Al(dmap)I2 adsorbed on Al-terminated Ni2Al3(10-11), dmap: 1-dimethylamino-2-propoxide | rev-vdW-DF2 (remark: some starts fell apart, so it may be short-lived) | Al-N bond length within the adsorbate: 2.07 Å | longest C-N bond length within the adsorbate: 1.50 Å | longest Al-I bond length within the adsorbate: 2.96 Å
Al(iPr-amd)(C2H5) adsorbed on Al/Cu-terminated η2-CuAl(001) (axes b < c < a), iPr-amd: N,N'-diisopropylacetamidinate | rev-vdW-DF2 | Al-N bond length within the adsorbate: 1.97 Å | longest C-N bond length within the adsorbate: 1.57 Å